Calculated properties

When Ti<sub>2</sub>MoNiSi<sub>4</sub> (titanium molybdenum nickel silicide) (#6) (+4.5% shear strain between [010] and [001]) is calculated with GGA-PBEsol, the mean distance to the nearest neighbour is 2.346 Å, the shortest distance from Ti to its first shell of neighbours is 2.452 Å and the longest distance from Ti to its first shell of neighbours is 2.794 Å.
We ran MACE-MPA-0 (machine-learned potential) on NbMo2CN2 (P3m1) (+1.5% shear strain between [0001] and [11-20]) and found that its energy relative to the unstrained cell is 0.677 meV/atom and its shear stress is 1.381 GPa.
We ran PBE+D3(BJ) on Hf<sub>2</sub>Se<sub>3</sub>Te (#164) (P-3m1 order with 12% unlike pairs) and found that its volume is 25.3 Å³/atom.
When SrSnHfZrO<sub>6</sub> (#160) (-0.5% biaxial strain in the (0001) plane) is calculated with GGA-PBE (remark: doubtful), the hole mass (harmonic mean over directions) is 1.253 m_e.
When AlAs (P63mc) (on the lattice of AlP) is calculated with GW (G₀W₀@LDA), the computed smallest direct gap is 2.700 eV. When unstrained AlAs (F-43m) is measured, the smallest direct gap is 2.9 eV (300 K).
When BaCuSnSe<sub>4</sub> (barium copper tin selenide) (#107) is calculated with SevenNet-l3i5 (machine-learned potential), the lowest optical phonon at the zone centre (negative if imaginary) is 21.03 cm⁻¹.
We ran PBE+D3(BJ) on FeSbS<sub>4</sub> (#8) and found that its lattice constant a is 6.116 Å, its lattice constant b is 3.473 Å, its lattice constant c is 10.74 Å, its density is 4.452 g/cm³, its mean distance to the nearest neighbour is 2.451 Å and its β of the conventional cell is 90.34 °.
We ran GGA-PBEsol on IrCoNi<sub>2</sub>Si<sub>4</sub> (iridium cobalt nickel silicide) (#6) (+3% biaxial strain in the (001) plane) and found that its longest distance from Si to its first shell of neighbours is 2.766 Å and its strain normal to the (001) plane is -2.761 %.
When Ba<sub>2</sub>ScNbO<sub>6</sub> (barium scandium niobium oxide) (#25) (+2.4% biaxial strain in the (010) plane, other dimensions held) is calculated with GGA-PBEsol (remark: doubtful), the hole mass (harmonic mean over directions) is 1.639 m_e.
When ScGa<sub>5</sub>N<sub>6</sub> (scandium gallium nitride) (#8) is calculated with GFN1-xTB (tight binding), the volume is 12.3 Å³/atom.
When VMoCSi (#156) is calculated with GGA-PBEsol, the resistivity times mean free path, ρλ (in the basal plane) is 10.83 10⁻¹⁶ Ω m² and the resistivity times mean free path, ρλ (along c) is 13.33 10⁻¹⁶ Ω m².
We ran PET-MAD-S 1.6+D3(BJ) (machine-learned potential) on In<sub>2</sub>Ga<sub>3</sub>YN<sub>6</sub> (indium gallium yttrium nitride) (#156) (-0.75% biaxial strain in the (0001) plane) and found that its volume is 13.6 Å³/atom.
When Ta<sub>3</sub>NbAs<sub>3</sub>P (#5) (+2.4% biaxial strain in the (001) plane) is calculated with GGA-PBE, the lattice constant a is 4.979 Å, the lattice constant b is 11.93 Å, the lattice constant c is 4.813 Å, the density is 10.35 g/cm³, the mean distance to the nearest neighbour is 2.594 Å and the shortest distance from As to its first shell of neighbours is 2.603 Å.
When K2SnBrClI4 (I4mm) is calculated with r²SCAN+D3(BJ), the electron effective mass is 0.26 m_e.
When A15 Nb3Al (Pm-3n) is calculated with WC, the density of states within about 0.2 eV of the Fermi level is 1.532 states/eV per atom.
We ran r²SCAN on MnFeNi<sub>2</sub> intermetallic (#123) (-3% biaxial strain in the (001) plane, other dimensions held) and found that its magnetic moment is 0.00 μB/atom.
When ScInN<sub>2</sub> (scandium indium nitride) (#12) (+3% biaxial strain in the (001) plane) is calculated with r²SCAN, the volume is 12.5 Å³/atom.
When Re<sub>3</sub>Ir intermetallic (#139) (-1% biaxial strain in the (001) plane) is calculated with r²SCAN, the density of states within about 0.2 eV of the Fermi level is 0.685 states/eV per atom, the mean Fermi velocity is 6.033 10⁵ m/s, the energy relative to the unstrained cell is 6.343 meV/atom and the mean in-plane stress, positive in tension is -7.220 GPa.
We ran rev-vdW-DF2 on ThRu2Ge2 (I4/mmm) (+1.6% uniaxial strain along [110], other dimensions held) and found that its density of states within about 0.2 eV of the Fermi level is 0.475 states/eV per atom.
We ran GGA-PBE on Mn<sub>2</sub>FeCo intermetallic (#123) and found that its magnetic moment is 1.76 μB/atom.
We ran GGA-PBE on Co<sub>5</sub>B<sub>2</sub>Si (#140) and found that its volume is 9.4 Å³/atom.
We ran PET-MAD-S 1.6 (machine-learned potential) on Au2Ag3Zn3 (P4mm) and found that its bulk modulus is 94 GPa.
When MnFe<sub>3</sub> intermetallic (#166) is calculated with PET-OMat-S (machine-learned potential) (remark: without LO-TO splitting), the highest zone-center phonon is 323 cm-1.
When Sr<sub>2</sub>ZrO<sub>4</sub> (strontium zirconium oxide) (#55) (+1% biaxial strain in the (010) plane) is calculated with GGA-PBE, the volume is 15.5 Å³/atom.